DFT results

Task: estimate the scalar-relativistic r2SCAN result for the yttrium–indium neutral-atom pair in isolation (lowest state identified, spin-unrestricted SCF).
Answer: expectation value of the total spin-squared operator S² at r = 0.3 Å 6.01, expectation value of the total spin-squared operator S² at r = 0.35 Å 6.01, expectation value of the total spin-squared operator S² at r = 0.4 Å 2.01, expectation value of the total spin-squared operator S² at r = 0.45 Å 2.05, expectation value of the total spin-squared operator S² at r = 0.5 Å 6.01 and expectation value of the total spin-squared operator S² at r = 0.6 Å 6.01

Task: estimate the scalar-relativistic r2SCAN result for an isolated pair of neutral Si and Pt atoms (lowest electronic state found, spin-unrestricted).
Answer: expectation value of the total spin-squared operator S² at r = 0.25 Å 2.01, expectation value of the total spin-squared operator S² at r = 0.3 Å 2.01, expectation value of the total spin-squared operator S² at r = 0.35 Å 2.01, expectation value of the total spin-squared operator S² at r = 0.4 Å 2.01, expectation value of the total spin-squared operator S² at r = 0.45 Å 2.01 and expectation value of the total spin-squared operator S² at r = 0.5 Å 2.01

Task: estimate the scalar-relativistic r2SCAN result for the sodium–tellurium neutral-atom pair in isolation (lowest state identified, spin-unrestricted SCF).
Answer: expectation value of the total spin-squared operator S² at r = 1.3 Å 0.76, expectation value of the total spin-squared operator S² at r = 1.4 Å 0.76, expectation value of the total spin-squared operator S² at r = 1.5 Å 0.76, expectation value of the total spin-squared operator S² at r = 1.6 Å 0.76, expectation value of the total spin-squared operator S² at r = 1.8 Å 0.76 and expectation value of the total spin-squared operator S² at r = 2 Å 0.76

Task: estimate the scalar-relativistic r2SCAN result for an isolated pair of neutral As and Rb atoms (lowest electronic state found, spin-unrestricted).
Answer: expectation value of the total spin-squared operator S² at r = 1.3 Å 0.00, expectation value of the total spin-squared operator S² at r = 1.4 Å 0.00, expectation value of the total spin-squared operator S² at r = 1.5 Å 0.00, expectation value of the total spin-squared operator S² at r = 1.6 Å 0.00, expectation value of the total spin-squared operator S² at r = 1.8 Å 0.00 and expectation value of the total spin-squared operator S² at r = 2 Å 0.00